Computed values

SevenNet-l3i5+D3(BJ) (machine-learned potential) predicts that AsNaOSr₂ [P4/mmm] has a C44 of 29.60 GPa, a polycrystalline Poisson's ratio ν (Hill average) of 0.229, an aggregate compressional wave velocity V_P of 4.649 km s⁻¹, a transverse sound velocity v_t of the polycrystalline aggregate of 2.756 km s⁻¹ and a Debye characteristic temperature from elastic data of 322.3 K.